Calculated properties

With rSCAN, we obtain for WNi (P4/mmm) (-0.8% isotropic strain within the (001) plane) a mean atomic volume of 13 A^3/atom. Calculations on HfZr2Ti2N5 (I4/mmm) (+2.4% biaxial strain in (110), no Poisson relaxation) with GGA-PBE yield an electronic density of states near the Fermi level (within about 0.2 eV) of 0.435 states/eV per atom, a total energy per atom referenced to zero strain of 23.14 meV per atom and an average in-plane stress (tensile positive) of 13.13 GPa.